Simulation summary

| Crystal | Space group | System | Theory | Remark | Result | experiment |
|---|---|---|---|---|---|---|
| PtCoO2 | R-3m | - | DFT (PBEsol) | - | Fermi velocity averaged over the Fermi surface 6.354 10⁵ m/s | - |
| MgGePBi | R3m | +1.6% [1$\bar{1}$00] uniaxial strain, lateral dimensions fixed | DFT (PBE) | - | Fermi velocity averaged over the Fermi surface 8.308 10⁵ m/s; energy relative to the unstrained structure -82.54 meV per atom; tension-positive uniaxial stress 2.326 GPa | - |
| WTa3 | P4/mmm | - | LAK | doubtful | Fermi velocity averaged over the Fermi surface 5.641 10⁵ m/s | - |
| CoFe2Ni | Pmm2 | on the lattice of CoPd2Ni | DFT (PBE) | doubtful | Fermi velocity averaged over the Fermi surface 2.041 10⁵ m/s | - |
| ordered In$_{0.5}$Al$_{0.5}$Sb | Cm | - | DFT (PBE) | doubtful | Fermi velocity averaged over the Fermi surface 8.370 10⁵ m/s | - |
| GeTiN2 | R-3m | at 15 GPa | DFT (PBEsol) | - | Fermi velocity averaged over the Fermi surface 3.194 10⁵ m/s | - |
| B2 IrAl | - | - | r2SCAN meta-GGA | - | Fermi velocity averaged over the Fermi surface 5.046 10⁵ m/s; isotropically averaged Drude plasma energy 4.329 eV; direction-averaged resistivity scaling figure of merit (ρ$_{0λ}$) 24.37 10⁻¹⁶ Ω m² | - |
| GaSb | P4/mmm | - | DFT (PBEsol) | doubtful | Fermi velocity averaged over the Fermi surface 8.490 10⁵ m/s | - |
| In$_2$NAs | R3m | -3% isotropic strain within the (11$\bar{2}$0) plane | DFT (PBE) | doubtful | Fermi velocity averaged over the Fermi surface 3.786 10⁵ m/s | - |
| cubic ReO$_3$ | - | +2% uniaxial strain parallel to [001] | DFT-LDA | - | Fermi velocity averaged over the Fermi surface 8.945 10⁵ m/s; energy relative to the unstrained structure 9.919 meV per atom; tension-positive uniaxial stress 12.44 GPa | - |
| Pt$_2$NBr | P$\bar{4}$m2 | fixed Pt$_2$NI cell | SCAN | - | Fermi velocity averaged over the Fermi surface 2.210 10⁵ m/s | - |
| MnS | P6$_3$/mmc | at a pressure of 9 GPa | DFT-LDA | doubtful | Fermi velocity averaged over the Fermi surface 2.258 10⁵ m/s | - |
| PdSTe | P3m1 | - | LDA (VWN) | doubtful | Fermi velocity averaged over the Fermi surface 5.230 10⁵ m/s | - |
| Pb$_2$CGe | R3m | strained +1.8% in shear between [0001] and [1$\bar{1}$00] | SCAN | doubtful | Fermi velocity averaged over the Fermi surface 8.458 10⁵ m/s | - |
| CdCuO$_2$ | P4/mmm | - | r2SCAN+rVV10 | - | Fermi velocity averaged over the Fermi surface 6.374 10⁵ m/s | - |
| fcc La | Fm$\bar{3}$m | - | DFT (PBEsol) | - | Fermi velocity averaged over the Fermi surface 4.322 10⁵ m/s | - |
| Pd3Sn | P-6m2 | - | DFT (PBE) | - | Fermi velocity averaged over the Fermi surface 4.040 10⁵ m/s | - |
| AgGaOSe | Pmm2 | at 2 GPa | DFT-LDA | doubtful | Fermi velocity averaged over the Fermi surface 5.962 10⁵ m/s | - |
| CdI2-type PtSe$_2$ | - | - | PBE+D3(BJ) | doubtful | Fermi velocity averaged over the Fermi surface 4.735 10⁵ m/s | - |
| rock-salt SnSb | Fm-3m | - | DFT (PBE) | - | Fermi velocity averaged over the Fermi surface 12.66 10⁵ m/s; G$_{VRH}$ 26.52 GPa; E$_{VRH}$ 67.51 GPa; C11 117.0 GPa; C12 15.71 GPa; C44 16.67 GPa | - |
| Co2PBr | P-6m2 | -0.5% biaxial strain in the (0001) plane | r2SCAN meta-GGA | - | Fermi velocity averaged over the Fermi surface 2.159 10⁵ m/s; energy relative to the unstrained structure 0.629 meV per atom; average in-plane stress (tensile positive) -1.290 GPa | - |
| ordered TiSe$_{0.5}$S$_{0.5}$ | Imm2 | -0.75% isotropic strain within the (100) plane | DFT (PBE) | - | Fermi velocity averaged over the Fermi surface 2.207 10⁵ m/s; energy relative to the unstrained structure 1.545 meV per atom; average in-plane stress (tensile positive) -2.044 GPa | - |
| AgIn | Pm$\bar{3}$m | - | WC | doubtful | Fermi velocity averaged over the Fermi surface 12.01 10⁵ m/s | - |
| NiO | Fm-3m | - | DFT (PBEsol) | not the ground state | Fermi velocity averaged over the Fermi surface 3.633 10⁵ m/s; spin polarisation near the Fermi level -20.50 %; maximum atom-resolved spin moment 0.954 Bohr magnetons | ordered moment 1.8 μB (rock salt, for Ni, approximate) |